First-principles data

PdNi15Ti4 (space group P4/mmm) was studied in DFT-r2SCAN, where its magnetization M equals 0.1 μB/atom.

V4MnSe8 (space group F-43m) was studied in DFT-r2SCAN, where its magnetization M equals 0.8 μB/atom.

UCl3·7H2O (space group P-1) was studied in r²SCAN+rVV10, where its magnetization M equals 0.1 μB/atom.

Within r²SCAN+U, CrCo2NaF8 (space group Cmmm) is found to have a magnetization M of 0.0 μB/atom.

Zn2CuNi4 (space group Immm) was studied in DFT-r2SCAN, where its magnetization M equals 0.2 μB/atom.

Within r²SCAN+rVV10, BaMnZnP (space group P4/nmm) is found to have a magnetization M of 0.0 μB/atom.

Within DFT-r2SCAN, CrPdTe3 (space group R-3) is found to have a magnetization M of 0.0 μB/atom.

ULiNaSe3 (space group C2/m) was studied in DFT-r2SCAN, where its magnetization M equals 0.3 μB/atom.

Within r²SCAN+rVV10, PdCsI2Br6 (space group C2) is found to have a magnetization M of 0.0 μB/atom.

Within r²SCAN+U, Ca2AgPuO6 (space group C2/m) is found to have a magnetization M of 0.0 μB/atom.

Within DFT-r2SCAN, VNb4Ta (space group P4/mmm) is found to have a magnetization M of 0.0 μB/atom.

Within DFT-r2SCAN, GdRb2F5 (space group Pnma) is found to have a magnetization M of 0.9 μB/atom.